Task: estimate the DFT (PBE) result for a neutral Cu-on-Lu antisite defect (CuLu) in LuCu$_{5}$ (No. 216) (calculated in a cell of 24 atoms).
Answer: average displacement of first-nearest-neighbor atoms away from the defect site -0.077 Å and maximum atomic displacement in the host lattice 0.122 Å

Task: estimate the rVV10 result for a neutral Te vacancy (VTe) (site 2 of 4) in ordered Sn$_{0.2}$Ge$_{0.8}$S$_{0.2}$Te$_{0.8}$ (No. 1) (calculated in a cell of 30 atoms).
Answer: average displacement of first-nearest-neighbor atoms away from the defect site -0.376 Å and maximum atomic displacement in the host lattice 0.510 Å

Q: What does DFT (r2SCAN) give for a neutral Te-on-Se antisite defect (TeSe) (site 2 of 2) in Zn$_{3}$SeTe$_{2}$ (No. 156) (calculated in a cell of 36 atoms)?
A: The average displacement of first-nearest-neighbor atoms away from the defect site is 0.133 Å and the maximum atomic displacement in the host lattice is 0.158 Å.

Task: estimate the DFT (PBE) result for a neutral Si-on-Ge antisite defect (SiGe) in Si$_{2}$CGe (No. 160) (calculated in a cell of 28 atoms).
Answer: average displacement of first-nearest-neighbor atoms away from the defect site -0.038 Å and maximum atomic displacement in the host lattice 0.040 Å

Q: What does DFT (PBEsol) give for a neutral Tl vacancy (VTl) (next to 3 Br and 3 I) in Tl$_{3}$Br$_{2}$I (No. 187) (calculated in a cell of 24 atoms)?
A: The average displacement of first-nearest-neighbor atoms away from the defect site is 0.087 Å and the maximum atomic displacement in the host lattice is 0.320 Å.

Task: estimate the DFT (PBE) result for a neutral S vacancy (VS) (site 2 of 2) in KS (No. 189) (calculated in a cell of 36 atoms).
Answer: average displacement of first-nearest-neighbor atoms away from the defect site -0.180 Å and maximum atomic displacement in the host lattice 0.198 Å

Q: What does DFT (PBEsol) give for a neutral N vacancy (next to 3 Ge) in Ge3Si3N8 (R3) (28-atom cell)?
A: The average displacement of first-nearest-neighbor atoms away from the defect site is -0.136 Å and the maximum atomic displacement in the host lattice is 0.137 Å.

Q: What does DFT (PBE) give for a neutral Zn-on-Cu antisite defect (ZnCu) in Cu$_{2}$ZnO$_{4}$ (No. 70) (calculated in a cell of 28 atoms)?
A: The average displacement of first-nearest-neighbor atoms away from the defect site is 0.093 Å and the maximum atomic displacement in the host lattice is 0.130 Å.

Q: What does DFT (r2SCAN) give for a neutral Ti vacancy (VTi) in δ-TiH$_{2}$ (calculated in a cell of 48 atoms)?
A: The average displacement of first-nearest-neighbor atoms away from the defect site is 0.003 Å and the maximum atomic displacement in the host lattice is 0.033 Å.

Q: What does DFT (PBEsol) give for a neutral Mg vacancy (VMg) in ordered Mg$_{0.5}$Cd$_{0.5}$S$_{0.5}$Se$_{0.5}$ (No. 156) (calculated in a cell of 36 atoms)?
A: The average displacement of first-nearest-neighbor atoms away from the defect site is -0.137 Å and the maximum atomic displacement in the host lattice is 0.141 Å.

Q: What does DFT (PBEsol) give for a neutral F vacancy (site 1 of 5) in YLu2F9 (P-3m1) (36-atom cell)?
A: The average displacement of first-nearest-neighbor atoms away from the defect site is -0.057 Å and the maximum atomic displacement in the host lattice is 0.099 Å.

Task: estimate the DFT (r2SCAN) result for a neutral N vacancy (VN) (next to 3 Ti and 3 Zr) in ZrTi$_{2}$N$_{3}$ (No. 164) (calculated in a cell of 24 atoms).
Answer: average displacement of first-nearest-neighbor atoms away from the defect site 0.042 Å and maximum atomic displacement in the host lattice 0.072 Å

Q: What does DFT (PBEsol) give for a neutral Si-on-Pd antisite in PdNiSi2 (Pmn21) (32-atom cell)?
A: The average displacement of first-nearest-neighbor atoms away from the defect site is -0.014 Å and the maximum atomic displacement in the host lattice is 0.124 Å.

Q: What does DFT (PBEsol) give for a neutral Li vacancy in ferroelectric LiNbO3 (R3c) (40-atom cell)?
A: The average displacement of first-nearest-neighbor atoms away from the defect site is 0.108 Å and the maximum atomic displacement in the host lattice is 0.139 Å.

Q: What does DFT (PBE) give for a neutral Nb vacancy (VNb) in Nb$_{2}$CN (No. 44) (calculated in a cell of 32 atoms)?
A: The average displacement of first-nearest-neighbor atoms away from the defect site is 0.154 Å and the maximum atomic displacement in the host lattice is 0.195 Å.

Q: What does DFT (PBE) give for a neutral In vacancy (VIn) (next to 3 As and 1 Sb) in ordered In$_{0.6}$Al$_{0.4}$As$_{0.6}$Sb$_{0.4}$ (No. 8) (calculated in a cell of 30 atoms)?
A: The average displacement of first-nearest-neighbor atoms away from the defect site is -0.326 Å and the maximum atomic displacement in the host lattice is 0.515 Å.

Q: What does rev-vdW-DF2 give for a neutral Sb-on-Te antisite defect (SbTe) (6-fold site) in GeSb$_{2}$Se$_{2}$Te$_{2}$ (No. 160) (calculated in a cell of 28 atoms)?
A: The average displacement of first-nearest-neighbor atoms away from the defect site is -0.047 Å and the maximum atomic displacement in the host lattice is 0.395 Å.

Task: estimate the DFT (PBEsol) result for a neutral Pb vacancy (VPb) (site 2 of 2) in Pb$_{4}$SnTe$_{5}$ (No. 12) (calculated in a cell of 30 atoms).
Answer: average displacement of first-nearest-neighbor atoms away from the defect site 0.002 Å and maximum atomic displacement in the host lattice 0.176 Å

Task: estimate the DFT (LDA) result for a neutral Fe vacancy (VFe) in L12 Ni$_{3}$Fe (calculated in a cell of 32 atoms).
Answer: average displacement of first-nearest-neighbor atoms away from the defect site -0.020 Å and maximum atomic displacement in the host lattice 0.020 Å

Q: What does DFT (PBEsol) give for a neutral Hf vacancy (VHf) in ordered Hf$_{0.75}$Ti$_{0.25}$N (No. 221) (calculated in a cell of 32 atoms)?
A: The average displacement of first-nearest-neighbor atoms away from the defect site is 0.036 Å and the maximum atomic displacement in the host lattice is 0.092 Å.

Task: estimate the DFT (PBEsol) result for a neutral Al vacancy (VAl) in ordered Ga$_{1.5}$Al$_{0.5}$O$_{3}$ (No. 146) (calculated in a cell of 40 atoms).
Answer: average displacement of first-nearest-neighbor atoms away from the defect site 0.180 Å and maximum atomic displacement in the host lattice 0.232 Å

Task: estimate the DFT (r2SCAN) result for a neutral Si-on-Pt antisite defect (SiPt) (site 3 of 3) in IrPt$_{3}$Si$_{4}$ (No. 6) (calculated in a cell of 32 atoms).
Answer: average displacement of first-nearest-neighbor atoms away from the defect site 0.001 Å and maximum atomic displacement in the host lattice 0.118 Å

Task: estimate the DFT (PBEsol) result for a neutral Zn vacancy (VZn) in Be$_{3}$ZnO$_{4}$ (No. 121) (+0.5% biaxial strain in the (001) plane, 40-atom supercell).
Answer: average displacement of first-nearest-neighbor atoms away from the defect site 0.033 Å and maximum atomic displacement in the host lattice 0.055 Å

Q: What does PBE+D3(BJ) give for a neutral Ti-on-Zr antisite defect (TiZr) in Zr$_{2}$TiSnN$_{4}$Cl$_{4}$ (No. 42) (calculated in a cell of 36 atoms)?
A: The average displacement of first-nearest-neighbor atoms away from the defect site is -0.052 Å and the maximum atomic displacement in the host lattice is 0.188 Å.

Task: estimate the DFT (PBEsol) result for a neutral Ag vacancy (VAg) in SrAg$_{2}$ (No. 74) (calculated in a cell of 24 atoms).
Answer: average displacement of first-nearest-neighbor atoms away from the defect site 0.000 Å and maximum atomic displacement in the host lattice 0.105 Å

Q: What does DFT (PBE) give for a neutral Sc vacancy (VSc) (site 3 of 3) in Sc$_{5}$N$_{4}$P (No. 166) (calculated in a cell of 30 atoms)?
A: The average displacement of first-nearest-neighbor atoms away from the defect site is 0.162 Å and the maximum atomic displacement in the host lattice is 0.168 Å.

Q: What does DFT (PBEsol) give for a neutral Cu vacancy in CuInPI (I212121) (32-atom cell) (remark: doubtful: the result may have an error that comes from the set-up or the analysis)?
A: The average displacement of first-nearest-neighbor atoms away from the defect site is -0.168 Å.

Task: estimate the DFT (PBE) result for a neutral Cd vacancy (VCd) (site 2 of 2) in ordered Cd$_{0.25}$Zn$_{0.75}$O (No. 8) (calculated in a cell of 32 atoms).
Answer: average displacement of first-nearest-neighbor atoms away from the defect site 0.092 Å and maximum atomic displacement in the host lattice 0.162 Å

Q: What does DFT (PBEsol) give for a neutral K vacancy (VK) in K$_{2}$WCl$_{6}$ (No. 225) (calculated in a cell of 36 atoms)?
A: The average displacement of first-nearest-neighbor atoms away from the defect site is 0.025 Å and the maximum atomic displacement in the host lattice is 0.034 Å.

Task: estimate the DFT (PBEsol) result for a neutral Al vacancy (VAl) in D019 Ti$_{3}$Al (calculated in a cell of 24 atoms).
Answer: average displacement of first-nearest-neighbor atoms away from the defect site 0.017 Å and maximum atomic displacement in the host lattice 0.023 Å

Task: estimate the PBE+D3(BJ) result for a neutral Se vacancy (VSe) (site 2 of 3) in Hf$_{2}$TiSe$_{6}$ (No. 164) (calculated in a cell of 36 atoms).
Answer: average displacement of first-nearest-neighbor atoms away from the defect site 0.255 Å and maximum atomic displacement in the host lattice 0.268 Å

Q: What does DFT (r2SCAN) give for a neutral Hf vacancy (VHf) in ordered Hf$_{0.5}$Zr$_{0.25}$Ti$_{0.25}$O$_{2}$ (No. 121) (calculated in a cell of 24 atoms)?
A: The average displacement of first-nearest-neighbor atoms away from the defect site is 0.338 Å and the maximum atomic displacement in the host lattice is 0.814 Å.